Computed values

When cubic germanium(II) selenide is calculated with r²SCAN, the density is 5.675 g/cm³, the mean distance to the nearest neighbour is 2.810 Å, the lattice constant a is 5.619 Å and the mean distance from the Se site to its 6 nearest neighbours is 2.810 Å. As measured, GeSe (Fm-3m) has a = 5.73 Å (high-temperature cubic B1). As measured, GeSe (orthorhombic, Pnma) has a density of 5.52 g/cm³.
We ran r²SCAN on NaCu2VSe4 (space group P-42m, no. 111) and found that its density is 3.897 g/cm³, its mean distance to the nearest neighbour is 2.416 Å, its lattice constant a is 5.569 Å, its lattice constant c is 7.101 Å and its mean distance from the Na site to its 4 nearest neighbours is 2.899 Å.
When Tl3BiSe4 (space group I4/mmm, no. 139) is calculated with r²SCAN, the density is 8.333 g/cm³, the mean distance to the nearest neighbour is 2.986 Å, the lattice constant a is 6.016 Å, the lattice constant c is 12.53 Å and the mean distance from the Se site to its 6 nearest neighbours is 3.052 Å.
When Na3TaSe2Po2 (space group Fmm2, no. 42) is calculated with GGA-PBEsol, the density is 5.807 g/cm³, the mean distance to the nearest neighbour is 2.733 Å, the lattice constant a is 10.27 Å, the lattice constant b is 11.51 Å, the lattice constant c is 7.992 Å and the mean distance from the Na site to its first shell of neighbours is 3.215 Å.
We ran r²SCAN on Li5Cu (space group P4/mmm, no. 123) and found that its density is 1.553 g/cm³, its mean distance to the nearest neighbour is 2.736 Å, its lattice constant a is 2.878 Å, its lattice constant c is 12.68 Å and its mean distance from the Li site to its 12 nearest neighbours is 2.970 Å.
We ran GGA-PBEsol on In2Ga5P3As4 (space group R3m, no. 160) and found that its density is 4.995 g/cm³, its mean distance to the nearest neighbour is 2.437 Å, its lattice constant a is 4.020 Å, its lattice constant c is 69.20 Å and its mean distance from the Ga site to its 4 nearest neighbours is 2.438 Å.
When MoPt2Au (space group P4/mmm, no. 123) is calculated with r²SCAN, the density is 17.95 g/cm³, the mean distance to the nearest neighbour is 2.742 Å, the lattice constant a is 2.800 Å, the lattice constant c is 8.058 Å and the mean distance from the Au site to its 12 nearest neighbours is 2.887 Å.
We ran GGA-PBEsol on CsRbPb2F6 (space group Pm, no. 6) and found that its density is 5.180 g/cm³, its mean distance to the nearest neighbour is 2.344 Å, its lattice constant a is 4.684 Å, its lattice constant b is 6.236 Å, its β of the conventional cell is 93.23 ° and its mean distance from the Pb site to its 3 nearest neighbours is 2.223 Å.